DFT results

* LiRhGa2 (Fm-3m): DFT-r2SCAN bulk modulus B 125 GPa
* Sc8CS4 (R-3m, no. 166): DFT-r2SCAN mean atomic volume 19.0 A^3/atom
* CuAlSeS (I212121, no. 24): the study of doping limits (r2SCAN, against HSE06's band edges) n-type Fermi-level pinning position below the conduction band edge 1.22 eV, E_F − E_V at the p-type doping limit -0.14 eV
* K4Ge2Si3O12 (R-3c, no. 167): QSGW with the vertex fundamental gap from vertex-corrected quasiparticle self-consistent GW 7.43 eV, E_g^dir (QSGW + vertex) 7.43 eV
* SrHg2O2Cl2 (P21/c, no. 14): an optimally tuned hybrid (PBE-based, with a spin-orbit correction) theoretical smallest vertical gap minus fundamental gap at the optimally tuned hybrid level 0.04 eV
* SrGa4O7 (C2/c, no. 15), S interstitial defect: DFT-r2SCAN S–host binding energy for a single guest atom -2.04 eV, lattice volume expansion due to a single sulfur interstitial 7.0 Å3, Δμ_tot of the cell upon incorporation of a single S atom 0.00 μ_B
* Y2Mo4O15 (P21/c, no. 14): DFT-r2SCAN volumetric mass density 3.98 g/cc, energy above the convex hull of competing phases -3 meV/atom, crystal binding energy relative to isolated atoms 6.10 eV/atom
* La4NiSn8 (Pmm2, no. 25): r2SCAN+rVV10 (remark: with most of the surface rearranged) elongation of the Wulff polyhedron 1.04, degree of flatness of the equilibrium particle shape 1.002, Wulff area fraction of the main facet family 34 %, Wulff-averaged surface energy 0.99 J/m^2, E_f of a 5 nm nanoparticle -0.528 eV/atom, sphericity of the Wulff shape 0.95
* GeTe3 (Pmm2, no. 25): r2SCAN+rVV10 mean atomic volume 30.2 A^3/atom
* double perovskite Sr2CaMoO6: DFT-r2SCAN modulus of rigidity (G) 63 GPa, Young's modulus (Y) 162 GPa
* Zr7Pt10 (Cmce, no. 64), (021)-oriented surface: DFT-r2SCAN E_surf 1.89 J/m^2
* Ta3SiS6 (P63/mcm, no. 193), spin-paired calculation: r2SCAN+rVV10 volumetric mass density 7.02 g/cc, crystal binding energy relative to isolated atoms 5.88 eV/atom, total DOS at the Fermi energy 0.24 per eV per atom